crystal & space group & case & functional & remark & result \\
\hline
elementary step BOH* + * → OH* + B* on Ru(0001) & - & - & harmonic transition-state theory on optB88-vdW//rev-vdW-DF2 & the same calculation in rev-vdW-DF2 missed its lab check on barriers & log10 of the forward rate constant in s⁻¹ at 200 °C -8.1; log10 of the forward rate constant in s⁻¹ at 300 °C -4.6; log10 of the forward rate constant in s⁻¹ at 400 °C -2.2; log10 k$_{b}$ (s⁻¹ per site, unit coverages) at 300 °C 5.6 \\
gas-phase reaction InMe2(dmp) + H2O → InMe(OH)(dmp) + CH4 & - & dmp: 3-dimethylaminopropyl & ωB97M(2)//PBE0-D3(BJ) & not checked against measurements & ΔrH(298 K) -76.0 kJ/mol \\
clean Mo(110) surface & - & surface Mo atom (bonded to 10 Mo, and to 2 C and O of the adsorbate; 0.3 Å above the adsorbate-free surface's top heavy atom) beside the adsorbed product of the step W(CO)5* → W(CO)4* + CO* (earlier: W(CO)6 dissociates at its bond to CO), adsorbate coverage of 0.89 per nm² & r²SCAN on r²SCAN+rVV10 geometries & the product may have lower forms & net Bader charge of the molybdenum atom in the ground state 0.69 e; net Bader charge of the core-ionized molybdenum atom, core-hole charge included 0.22 e \\
4H-SiC & - & Ti in an interstitial position, 4H polytype, charge +3, spin 1/2, about Cs symmetry, nucleus: Si with 4 C at 1.84 to 1.97 Å and 1 Ti at 2.54 Å, 2.54 Å from the atom with the most spin & DD-PBE0 on HSE06 geometries & - & atomic spin population (Voronoi partitioning) 0.021 electrons \\
Al–Y co-doped polar o-phase Hf$_{0.5}$Zr$_{0.5}$O$_{2}$ (Pca2_1) with Al on 3.12% and Y on 3.12% of cation sites, compensated by vacancies on 1.56% of O sites & - & zero external stress, single Hf$_{15}$Zr$_{15}$AlYO$_{63}$ SQS cell, concerted ferroelectric switching via tetragonal geometry & DFT-r2SCAN & the same calculation in r2SCAN+rVV10 missed its lab check; real films switch at far lower fields & intrinsic switching field from the maximum slope of the energy path, forward 9.4 MV/cm; intrinsic coercive field from the maximum slope of the switching path, backward 8.0 MV/cm \\
hafnon (HfSiO$_{4}$) & - & pair made of an O vacancy defect and P on the Si site, lowest formation energy configuration for each q & DD-r²SCAN & not checked against measurements & lowest of the three principal elastic dipole components, charge -1, Fermi level pinned to the VBM (positive = lattice dilation) 1.0 eV; middle principal elastic dipole moment at charge -1, Fermi level at VBM (sign convention: positive expands the crystal) 1.3 eV; maximum eigenvalue of the elastic dipole tensor P$_{ij}$ for q = -1 and E$_{F}$ = E$_{VBM}$ (positive = expansive) 4.1 eV \\
amorphous phase of In-Ga-Zn-O with 1:1:2 cation stoichiometry & - & Zn atom (neighbours O at 1.87, 1.95, 2.02 and 2.11 Å; nearest metal Ga at 2.76 Å; 4.25 Å from the defect) at an O vacancy (charge +1; the missing O was bonded to 2 In and 1 Ga; nearest metals In at 2.1 Å, Ga at 2.5 Å, In at 2.6 Å, Zn at 3.1 Å and In at 4.0 Å) & DFT-r2SCAN & a learned potential made the glass; this form is never the stable one in HSE06 & spin-up minus spin-down s-electron count in the atomic PAW sphere 0.007 electrons; p-projected spin density integrated over the atomic PAW sphere 0.006 electrons; on-site d spin population (PAW sphere) 0.000 electrons \\
gaseous Al(vinyl)2 & - & name: divinylaluminium & ωB97M-V//ωB97X-D3(BJ) & - & energy change of the cation on relaxation from the neutral geometry -0.95 eV; anion relaxation energy (E$_{relaxed}$ − E$_{neutral}$ geometry) -0.37 eV \\
bare Cu(111) & - & H2 adsorbed on a full inhibitor layer of ethanethiol (bound by EtSH → C2H5S* + ½ H2; 6.1 per nm²), 1.48 nm² cell & r²SCAN+rVV10 & - & minimum interatomic distance between H of the adsorbed molecule and C of the substrate surface 3.11 angstrom; q$_{Bader}$ of the adsorbed molecule 0.00 e \\
non-crystalline InGaZnO$_{4}$ formed by cooling at 3 kelvin per picosecond & - & O atom (bonded to 1 In, 2 Ga and 1 Zn; to 1 In and 2 Ga without the defect; 2.80 Å from the defect) at an O vacancy holding one H (charge +1; as H on metal; the missing O was bonded to 2 Ga and 2 Zn; nearest metals Zn at 1.6 Å, Zn at 2.2 Å, Ga at 2.3 Å, Ga at 2.6 Å and Ga at 3.5 Å) & HSE06 on r²SCAN geometries & such values missed their lab check; a learned potential made the glass & ¹⁷O C_Q 5.52 MHz \\
Cl + Ir system (two neutral atoms in free space) & - & lowest-energy state found, with respect to the isolated atoms & scalar-relativistic LDA & not checked against measurements; lacks spin-orbit coupling, which matters here & pair potential V(r) at r = 1.6 Å 1.218 eV; pair potential V(r) at r = 1.8 Å -3.411 eV; pair potential V(r) at r = 2 Å -4.608 eV \\
Si–O bond cleavage by HCl in the low-k organosilicate cluster model Si(OSiH$_{3}$)$_{2}$(CH$_{3}$)-OSiH$_{3}$ in aqueous solution & - & with 3 extra waters treated explicitly, 1 mol L⁻¹ preassembled etchant, direct pathway involving no adduct & ωB97M-V/SMD//B3LYP-D4 & this method missed its lab check & ΔE‡_elec(gas) contribution to ΔG‡ (25 °C) -37.0 kJ/mol; implicit-solvent correction to the activation free energy at 25 °C 68.4 kJ/mol; ZPE contribution to ΔG‡ at 25 °C 4.8 kJ/mol; thermal enthalpy component of the free energy barrier at 25 °C 4.2 kJ/mol; entropic component of the activation free energy (−TΔS, 25 °C) 48.0 kJ/mol \\
unsupported 8-cation-layer ZrO$_{2}$ (111) slab cleaved from the monoclinic P21/c phase & - & after adsorption of 4 H$_{2}$O per 49 Å² on each of the two surfaces & one-shot HSE06 on r²SCAN+rVV10 orbitals and geometries & not checked against measurements; sensitive to the arrangement of H; the k-mesh can miss a band edge & energy from the valence band maximum to the vacuum level (average of both surfaces) 7.15 eV; depth of the conduction band minimum below the vacuum level, averaged over both faces 1.77 eV; calculated E$_{gap}$ (counting any surface states) 5.38 eV \\
vapor-phase oxidative addition (OA) step RhCl(CO)$_{2}$ + CH$_{4}$ → RhH(CH$_{3}$)Cl(CO)$_{2}$ & - & - & PBE0-D3(BJ)//ωB97X-D3(BJ) & the same calculation in ωB97M-V missed its lab check on transition metals' reaction enthalpies & reaction enthalpy ΔH$_{r}$ (298 K) 53.9 kJ/mol \\
the reaction NH3* + I* → NH2* + HI* on Rh(111) & - & - & r²SCAN+rVV10//rev-vdW-DF2 & the same calculation in rev-vdW-DF2 missed its lab check; only an estimate, as no saddle converged; the slab's lower magnetic state isn't used & E$_{a}$ relative to separately adsorbed reactants 2.78 eV \\
gas-phase ion-pair formation e⁻ + SnH3(OMe) → SnH3⁻ + OCH3⁺ (rearranged) + e⁻ & - & - & PBE0-D3(BJ)//ωB97X-D3(BJ) & not checked against measurements & thermochemical threshold E$_{th}$(0 K) 8.60 eV \\
Si$_{0.5}$Ge$_{0.5}$(100)-(2×1) with one F per dimer atom & - & etch step (*Ge)SiF3 + F(g) → *Ge• + SiF4(g) (F• breaking the last Si-Ge back bond, from the Si side; once the site has reacted with 2 F2), site with one Si atom initially bonded to three F (1.56, 1.59, 1.59 Å) and one Ge (2.36 Å), 1.22 nm² surface cell & RPBE//r²SCAN+rVV10 & r2SCAN+rVV10 missed its lab check on barriers; its electronic state is in doubt; no saddle was found; one random arrangement of the alloy; semilocal DFT tends to lower or remove radicals' barriers & largest cumulative energy rise from any state to a later one on the reaction and desorption pathway 0.00 eV \\
dried amorphous SiO2, with strained, exposed Si and 1.4 free OH per nm² & - & reaction Ge2H6 → GeH2(GeH3)* + H* (opening one of the surface's Si-O bonds), 1.45 nm² cell, gas at 10 Pa & transition-state theory on ωB97M-V//r²SCAN+rVV10 & r2SCAN+rVV10 missed its lab check on sticking probabilities; one patch of a glass that a learned potential made; the slab has a lower form & k$_{B}$ T² d ln k/dT for the reaction from the adsorbed state at 250 °C 0.68 eV; log10 of the rate constant from the adsorbed state in s⁻¹ at 250 °C 4.6; log10 of the reverse rate constant in s⁻¹ at 250 °C 0.9; log10 of the forward rate per site in s⁻¹ at 250 °C, ignoring the reverse reaction -2.5 \\
amorphous Al$_{2}$O$_{3}$ on an amorphous In$_{3}$GaZn$_{2}$O$_{8}$ substrate & - & O atom (bonded to 1 H at 1.00 Å, 1 Zn at 2.11 Å and 2 In at 2.17 to 2.21 Å; bonded to the added H; 7.3 Å into the amorphous In3GaZn2O8 from the interface) at an O vacancy with added 2 H (charge +2; 6.0 Å into the amorphous In3GaZn2O8 from the interface) in a stack & PBEsol ΔSCF on HSE06 geometries & atoms' shifts narrowly missed their lab check; one small model of the interface; includes a wider rearrangement of the stack; the passivant doesn't stay bonded at the defect & O 1s BE shift vs. the same atom without the defect 2.54 eV; initial-state term of ΔE$_{B}$(O 1s) relative to the same atom in the defect-free model 2.22 eV; final-state term of ΔE$_{B}$(O 1s) relative to the same atom in the defect-free model 0.32 eV \\
AlN & P63mc & cleavage on the (11-20) plane, wurtzite structure, cut between atomic planes 1.55 Å apart, with Al and N outermost on both sides & DFT-r2SCAN & on a k-mesh that may miss the band edges & calculated band-gap energy at an unrelaxed cleavage opening of 1.05 Å 3.55 eV; calculated band-gap energy at an unrelaxed cleavage opening of 1.4 Å 3.02 eV; calculated band-gap energy at an unrelaxed cleavage opening of 1.9 Å 2.58 eV; calculated band-gap energy at an unrelaxed cleavage opening of 2.6 Å 2.36 eV; calculated band-gap energy at an unrelaxed cleavage opening of 3.6 Å 2.36 eV \\
Ge & P6$_{3}$/mmc & interstitial He at the I3 (T2) stacking fault on (0001), charge q = 0, vs. its ground-state bulk site & PBEsol on rescaled r²SCAN geometries (VASP) & not checked against measurements & E$_{site}$ at d = 0.0 Å from the fault center (next to 6 Ge) -0.006 eV \\
ε-Ti2N & P42/mnm & r2SCAN structure & HSE06 + Boltzmann transport with a constant mean free path & the same calculation in r2SCAN missed its lab check; so anisotropic that a polycrystal's value can lie far from the mean & low-field Hall coefficient R$_{0}$ for H ∥ a at T = 295 K -2.53 ×10⁻¹⁰ m³/C; ordinary Hall coefficient R$_{0}$ in the low-field limit (T = 295 K, H ∥ c, negative for electrons) 13.0 ×10⁻¹⁰ m³/C; directional mean of the ordinary Hall coefficient for ω$_{cτ}$ ≪ 1 at 295 K (R$_{H}$ < 0 for electrons) 2.65 ×10⁻¹⁰ m³/C \\
self-trapped holes (a peroxide at charge +2) in amorphous In-Ga oxide (In:Ga = 1:5) & - & on atoms within a few Å of an O site at the top of the valence band, originally bonded to Ga at 1.86 Å, In at 2.03 Å, In at 2.13 Å, Fermi level at the conduction band minimum, against the perfect film & DD-PBE0 & a learned potential made the glass; not checked against measurements, and a related check on crystals missed; one site in one model & formation energy in charge state +2 4.89 eV \\
the gas-phase dissociative ionization e⁻ + MoF5(NHMe) → MoF5⁺ + NHMe + 2 e⁻ & - & - & ωB97M-V//ωB97X-D3(BJ) & not checked against measurements & thermochemical threshold E$_{th}$(0 K) 12.21 eV \\